{"compound": "bare Ru(0001) slab", "system": "reaction HfCl4 → HfCl3* + Cl* at a full inhibitor layer of iodoethane (bound by EtI → C2H4* + I* + ½ H2; 2.5 per nm²), 1.57 nm² periodic slab model", "method": "r2SCAN+rVV10", "remark": "an unconfirmed saddle; the inhibitors move aside, over an unknown barrier", "length of the reacting Hf–Cl bond in the transition-state structure [Å]": 3.07, "length of the reacting Hf–Ru bond in the transition-state structure [Å]": 2.63, "length of the reacting Cl–Ru bond in the transition-state structure [Å]": 3.26}
{"compound": "bare Cu(111)", "system": "reaction HfCl4 → HfCl3* + Cl* at a full inhibitor layer of 2,2,6,6-tetramethyl-3,5-heptanedione (enol) (bound by Hthd → C11H19O2* + ½ H2; 1.3 per nm²), less one molecule per cell,, 1.48 nm² cell", "method": "r2SCAN+rVV10", "length of the reacting Hf–Cl bond in the transition-state structure [Å]": 3.17, "length of the reacting Cl–Cu bond in the transition-state structure [Å]": 2.40}